With DFT (r2SCAN), we obtain for a F_O center (site 3 of 5) in Nb3HfO8 (Immm, orthorhombic) (1 of 16 replaced) a ΔE_sub of 0.30 eV.
Calculations on an O_N center in Ti3CN2 (P-3m1, trigonal) (1 of 8 replaced) with DFT (PBE) yield a ΔE_sub of -1.69 eV.
With DFT (PBEsol), we obtain for Zn substituting for In in zinc-blende InAs (F-43m) (1 in 16) (remark: doubtful: it includes the strain energy of another functional's geometry) a ΔE_sub of 0.45 eV.
With DFT (r2SCAN), we obtain for a Br_Se center (site 7 of 7) in Nb2W2SSe7 (Pm, monoclinic) (1 of 14 replaced) (remark: doubtful: it includes the strain energy of another functional's geometry) a ΔE_sub of -0.71 eV.
Calculations on a Nb_Ta center in TaWSSe3 (P3m1, trigonal) (1 of 4 replaced) with r2SCAN+D3(BJ)-ATM (remark: doubtful: it includes the strain energy of another functional's geometry) yield a ΔE_sub of -0.10 eV.
Calculations on a Sb_Mo center in WMoSe4 (P-6m2, hexagonal) (+2.4% (0001) epitaxial strain, dopant fraction 1/4) with PBE+D3(BJ) yield a ΔE_sub of 4.25 eV.
With DFT (r2SCAN), we obtain for a Ga_Ni center in MnNiF4 (Cmmm, orthorhombic) (1 of 4 replaced) (remark: doubtful: it includes the strain energy of another functional's geometry) a ΔE_sub of 0.25 eV.
Calculations on a Pd_Li center (3-fold site) in Li2HfWO6 (R3, rhombohedral) (1 of 8 replaced) with AM05 (remark: doubtful: it includes the strain energy of another functional's geometry) yield a ΔE_sub of 5.53 eV.
Calculations on a P_C center (site 1 of 3) in moissanite-6H (silicon carbide) (1 of 24 replaced) with PW91 (remark: doubtful: it includes the strain energy of another functional's geometry) yield a ΔE_sub of 2.76 eV.
Calculations on an As_Si center in Co3NiSi8 (Pm-3m, cubic) (1 of 16 replaced) with DFT-LDA (remark: doubtful: it includes the strain energy of another functional's geometry) yield a ΔE_sub of 0.80 eV.
Calculations on a Zr_Hf center in HfMoCN (P3m1, trigonal) (1 of 9 replaced) with DFT (r2SCAN) yield a ΔE_sub of 0.04 eV.
With MACE-MPA-0 (machine-learned potential), we obtain for a Cd_Al center in Sc2In2AlN5 (R3m, rhombohedral) (1 of 4 replaced) a ΔE_sub of 3.65 eV.
Calculations on a Hf_Nb center in TaNb3N4 (P-6m2, hexagonal) (1 of 9 replaced) with r2SCAN+rVV10 (remark: doubtful: it includes the strain energy of another functional's geometry) yield a ΔE_sub of -0.66 eV.
With DFT-LDA, we obtain for an As_Se center (next to 1 Hf and 2 Ta) in a sheet of HfTaPtSe6 (1 of 18 replaced) a ΔE_sub of 0.96 eV.
Calculations on a P_Se center (next to 3 Ti) in TiMoS2Se2 (P3m1, trigonal) (1 of 8 replaced) with r2SCAN+D3(BJ) yield a ΔE_sub of 1.95 eV.
Calculations on a Pb_Al center (site 3 of 3) in GaAl3B2N6 (Cm, monoclinic) (1 of 9 replaced) with DFT (PBEsol) yield a ΔE_sub of 7.46 eV.